Computed values

Compound & System & Theory & Remark & Change in adsorbate binding energy from the clean surface (positive = weakened, negative = strengthened) [eV] \\
\hline
COOH adsorbed on the Mo(110) surface precovered with 1.7 × 10^14 C6H6/cm² & slab area 1.75 × 10⁻¹⁴ cm² per cell & r2SCAN+rVV10//rev-vdW-DF2 & the same calculation in rev-vdW-DF2 missed its lab check on clean surfaces; the clean surface's cell may differ in width & 0.01 \\
H2O on the DMBD-covered Ru(10-15) surface (1.2 DMBD nm⁻²) & 1.69 nm² cell, dmbd: 2,3-dimethylbutadiene & RPBE//rev-vdW-DF2 & the same calculation in rev-vdW-DF2 missed its lab check on clean surfaces; the clean surface's cell may differ in width & 0.07 \\